First-principles data

[HSEsol] CsCl-type CuGd(110) surface, 14.6 Å film: net magnetic moment μ = 3.73 μB per atom
[HSE06] GaRhLa, (10-10) slab, about 12 Å thick (on the ordered crystal's own axes): computed band gap = 0.00 eV
[HSE06+D3(BJ)] Ga2In2S3Te in P3m1, iodine incorporated on the sulfur sublattice (IS) (site 1 of 3), 1 in 12 (remark: doubtful: it includes the strain energy of another functional's geometry): substitution energy = 1.52 eV
[r²SCAN] ordered AlP0.4Sb0.6 in Imm2, neutral vacancy on the antimony sublattice (VSb) (site 2 of 2), 30-atom cell: mean outward relaxation of the nearest neighbours around the defect = -0.366 angstrom, maximum atomic displacement in the host lattice = 0.686 angstrom